{"compound": "Ag2V4O11 (silver vanadium oxide)", "space_group": "P-1", "system": "substitutional zirconium impurity at the vanadium site (site 2 of 2), 1-in-8 replacement", "method": "HSE06", "average distance from the impurity site to the 4 nearest atoms [angstrom]": 2.031}
{"compound": "YCu2BiO2Se2", "space_group": "P4mm", "system": "substitutional bromine impurity at the selenium site (site 1 of 2), 1-in-8 replacement", "method": "r2SCAN", "remark": "doubtful: the cell, or its vacuum, may be too small for this result", "average distance from the impurity site to the 4 nearest atoms [angstrom]": 3.293, "change in average atomic volume [%]": 3.654}
{"compound": "gamma-trititanium pentaoxide", "space_group": "C2/c", "system": "substitutional beryllium impurity at the oxygen site (site 1 of 3), 1-in-20 replacement", "method": "r2SCAN", "remark": "doubtful: a label or description may not fit the structure that was computed", "average distance from the impurity site to the 4 nearest atoms [angstrom]": 1.867}
{"compound": "wolframite-type magnesium molybdate", "system": "substitutional zirconium impurity at the molybdenum site, dopant: Zr, 25%", "method": "HSE06", "remark": "doubtful: the cells may be in different spin or electronic states, so their differences needn't come from the stated change", "average distance from the impurity site to the 4 nearest atoms [angstrom]": 2.039}
{"compound": "ordered AgGaSe1.5Te0.5", "space_group": "C2", "system": "substitutional antimony impurity at the selenium site (site 1 of 2), 1-in-12 replacement", "method": "r2SCAN", "average distance from the impurity site to the 4 nearest atoms [angstrom]": 2.651, "change in average atomic volume [%]": 1.161}
{"compound": "chalcopyrite copper indium ditelluride", "system": "substitutional rhodium impurity at the copper site, 1-in-8 replacement", "method": "r2SCAN", "average distance from the impurity site to the 4 nearest atoms [angstrom]": 2.563, "change in average atomic volume [%]": 0.092}
{"compound": "lanthanum molybdenum oxide La6MoO12", "space_group": "R-3", "system": "substitutional sulfur impurity at the oxygen site (next to 4 La), 1-in-24 replacement", "method": "HSE06", "average distance from the impurity site to the 4 nearest atoms [angstrom]": 2.839, "change in average atomic volume [%]": 7.067}
{"compound": "chalcopyrite-type zinc tin antimonide", "system": "substitutional chromium impurity at the tin site, 1-in-8 replacement", "method": "r2SCAN", "average distance from the impurity site to the 4 nearest atoms [angstrom]": 2.676, "change in average atomic volume [%]": -1.432}
{"compound": "CuGe3As4", "space_group": "Pmn21", "system": "Sb substituting for As (site 1 of 3), 1 in 16", "method": "r2SCAN", "average distance from the impurity site to the 4 nearest atoms [angstrom]": 2.607, "change in average atomic volume [%]": 1.596}
{"compound": "vysotskite (PdS)", "space_group": "P42/m", "system": "Fe substituting for Pd (site 2 of 3), 1 in 16", "method": "r2SCAN", "remark": "doubtful: the run may have ended in a false, metastable or unconverged electronic or spin state", "average distance from the impurity site to the 4 nearest atoms [angstrom]": 2.295}
{"compound": "Ge5C", "space_group": "P-3m1", "system": "substitutional indium impurity at the germanium site (site 4 of 5), 1-in-40 replacement", "method": "r2SCAN", "remark": "doubtful: the k-mesh, or the interpolation on it, may be too coarse", "average distance from the impurity site to the 4 nearest atoms [angstrom]": 2.549}
{"compound": "NbO (niobium(II) oxide)", "space_group": "Pm-3m", "system": "substitutional phosphorus impurity at the oxygen site, dopant: P, 16.7%", "method": "r2SCAN", "average distance from the impurity site to the 4 nearest atoms [angstrom]": 2.338, "change in average atomic volume [%]": 9.027}